{"compound": "TiRhPdGe", "space_group": "No. 119", "method": "r2SCAN", "nearest neighbours (Rh–Ge) [Å]": 2.72, "nearest neighbours (Ti–Pd) [Å]": 2.72, "nearest neighbours (Ti–Rh) [Å]": 2.72}
{"compound": "K₃PuI₆", "space_group": "No. 14", "method": "r²SCAN+U", "nearest neighbours (Pu–I) [Å]": 3.11, "nearest neighbours (K–I) [Å]": 3.44}
{"compound": "V₅WRh₂", "space_group": "No. 38", "method": "r2SCAN", "nearest neighbours (V–V) [Å]": 2.56, "nearest neighbours (V–W) [Å]": 2.57, "nearest neighbours (V–Rh) [Å]": 2.58}
{"compound": "ScMg₂Ru", "space_group": "No. 99", "method": "r2SCAN", "nearest neighbours (Sc–Ru) [Å]": 2.68, "nearest neighbours (Mg–Ru) [Å]": 2.76, "nearest neighbours (Mg–Mg) [Å]": 3.10}
{"compound": "Rb3Zn2NiF9", "space_group": "P-3m1", "method": "r²SCAN+U", "nearest neighbours (Ni–F) [Å]": 2.04, "nearest neighbours (Zn–F) [Å]": 2.05, "nearest neighbours (Rb–F) [Å]": 2.89}
{"compound": "Rh₂Pt₉Zn", "space_group": "No. 123", "method": "r2SCAN", "nearest neighbours (Rh–Pt) [Å]": 2.73, "nearest neighbours (Pt–Pt) [Å]": 2.75, "nearest neighbours (Pt–Zn) [Å]": 2.75}
{"compound": "C8H6Br2I3S6", "space_group": "Cmcm", "method": "r²SCAN+rVV10", "nearest neighbours (C–H) [Å]": 1.09, "nearest neighbours (C–C) [Å]": 1.35, "nearest neighbours (C–S) [Å]": 1.72, "nearest neighbours (C–Br) [Å]": 1.87, "nearest neighbours (I–I) [Å]": 2.93}
{"compound": "Tl₅TaS₄Cl₂", "space_group": "No. 38", "method": "r²SCAN+rVV10", "nearest neighbours (Ta–S) [Å]": 2.27, "nearest neighbours (Tl–S) [Å]": 3.07, "nearest neighbours (Tl–Cl) [Å]": 3.10}
{"compound": "Ag2SnAsSe4", "space_group": "P1", "method": "r2SCAN", "nearest neighbours (As–Se) [Å]": 2.45, "nearest neighbours (Ag–Se) [Å]": 2.66, "nearest neighbours (Sn–Se) [Å]": 2.70}
{"compound": "PdIn₂Sn₂", "space_group": "No. 141", "method": "r2SCAN", "nearest neighbours (Pd–In) [Å]": 2.75, "nearest neighbours (Pd–Sn) [Å]": 2.93}
{"compound": "Li₂PaTiS₄", "space_group": "No. 10", "method": "r2SCAN", "nearest neighbours (Li–S) [Å]": 2.59, "nearest neighbours (Ti–S) [Å]": 2.59, "nearest neighbours (Pa–S) [Å]": 2.69}
{"compound": "In₆GaBi₂", "space_group": "No. 12", "method": "r²SCAN+rVV10", "nearest neighbours (In–In) [Å]": 3.07, "nearest neighbours (In–Bi) [Å]": 3.11, "nearest neighbours (In–Ga) [Å]": 3.13}
{"compound": "ZrNb₂Al", "space_group": "No. 63", "method": "r2SCAN", "nearest neighbours (Nb–Al) [Å]": 2.75, "nearest neighbours (Nb–Nb) [Å]": 2.75, "nearest neighbours (Zr–Al) [Å]": 2.85}
{"compound": "C₁₉H₁₄FN₃O₃", "space_group": "No. 2", "method": "r²SCAN+rVV10", "nearest neighbours (C–F) [Å]": 1.36}
{"compound": "Fr2Cu3FeF12", "space_group": "C2/m", "method": "r²SCAN+U", "nearest neighbours (Fe–F) [Å]": 1.89, "nearest neighbours (Cu–F) [Å]": 1.90, "nearest neighbours (Fr–F) [Å]": 3.05}
{"compound": "Na₂CaNiF₆", "space_group": "No. 14", "method": "r²SCAN+U", "nearest neighbours (Ni–F) [Å]": 1.99, "nearest neighbours (Ca–F) [Å]": 2.21, "nearest neighbours (Na–F) [Å]": 2.28}
{"compound": "In₅Sn₇", "space_group": "No. 25", "method": "r2SCAN", "nearest neighbours (Sn–Sn) [Å]": 3.25, "nearest neighbours (In–Sn) [Å]": 3.28}
{"compound": "GeNF", "space_group": "No. 36", "method": "r²SCAN+rVV10", "nearest neighbours (Ge–F) [Å]": 1.73, "nearest neighbours (Ge–N) [Å]": 1.81}
{"compound": "Cu2HfSe2S", "space_group": "C2/m", "method": "r2SCAN", "nearest neighbours (Cu–S) [Å]": 2.34, "nearest neighbours (Cu–Se) [Å]": 2.40, "nearest neighbours (Hf–S) [Å]": 2.50}
{"compound": "C₆H₇ClINO₄", "space_group": "No. 2", "method": "r²SCAN+rVV10", "nearest neighbours (H–N) [Å]": 1.03, "nearest neighbours (C–H) [Å]": 1.08, "nearest neighbours (C–C) [Å]": 1.38, "nearest neighbours (O–Cl) [Å]": 1.44, "nearest neighbours (C–I) [Å]": 2.10}
{"compound": "Y₄HfZn₅", "space_group": "No. 123", "method": "r2SCAN", "nearest neighbours (Hf–Zn) [Å]": 2.87, "nearest neighbours (Y–Zn) [Å]": 3.06}
{"compound": "Au₅Sn₂Ge₂", "space_group": "No. 12", "method": "r2SCAN", "nearest neighbours (Au–Ge) [Å]": 2.61, "nearest neighbours (Au–Sn) [Å]": 2.81}
{"compound": "Hf₃AlB₄", "space_group": "No. 47", "method": "r2SCAN", "nearest neighbours (B–B) [Å]": 1.81, "nearest neighbours (Al–B) [Å]": 2.46, "nearest neighbours (Hf–B) [Å]": 2.46}
{"compound": "TaMoPt₂", "space_group": "No. 25", "method": "r2SCAN", "nearest neighbours (Mo–Pt) [Å]": 2.76, "nearest neighbours (Pt–Pt) [Å]": 2.76, "nearest neighbours (Ta–Ta) [Å]": 2.76}
{"compound": "Sr2Ir3AuSb4", "space_group": "P-4m2", "method": "r2SCAN", "nearest neighbours (Ir–Sb) [Å]": 2.61, "nearest neighbours (Au–Sb) [Å]": 2.73, "nearest neighbours (Sr–Ir) [Å]": 3.51}
{"compound": "Nd₃CoAlS₇", "space_group": "No. 173", "method": "r2SCAN", "nearest neighbours (Al–S) [Å]": 2.22, "nearest neighbours (Co–S) [Å]": 2.45, "nearest neighbours (Nd–S) [Å]": 2.85}
{"compound": "Ca2TiVO6", "space_group": "P21/m", "method": "r²SCAN+U", "nearest neighbours (V–O) [Å]": 1.88, "nearest neighbours (Ti–O) [Å]": 1.94, "nearest neighbours (Ca–O) [Å]": 2.33}
{"compound": "Y6GaSe5", "space_group": "C2/m", "method": "r2SCAN", "nearest neighbours (Y–Ga) [Å]": 2.81, "nearest neighbours (Y–Se) [Å]": 2.90}
{"compound": "La₃Zn₃Sn₂", "space_group": "No. 63", "method": "r2SCAN", "nearest neighbours (Zn–Zn) [Å]": 2.37, "nearest neighbours (Zn–Sn) [Å]": 2.66, "nearest neighbours (La–Zn) [Å]": 3.19, "nearest neighbours (La–Sn) [Å]": 3.33}
{"compound": "Tl2MnGaO6", "space_group": "P1", "method": "r2SCAN", "nearest neighbours (Mn–O) [Å]": 1.90, "nearest neighbours (Ga–O) [Å]": 1.93, "nearest neighbours (Tl–O) [Å]": 2.14}
{"compound": "RbHgTe", "space_group": "No. 44", "method": "r²SCAN+rVV10", "nearest neighbours (Hg–Hg) [Å]": 2.80, "nearest neighbours (Hg–Te) [Å]": 3.02, "nearest neighbours (Rb–Hg) [Å]": 3.49}
{"compound": "Ti₄W₂Ge₅", "space_group": "No. 72", "method": "r2SCAN", "nearest neighbours (Ti–Ge) [Å]": 2.47, "nearest neighbours (W–Ge) [Å]": 2.59, "nearest neighbours (Ge–Ge) [Å]": 2.60}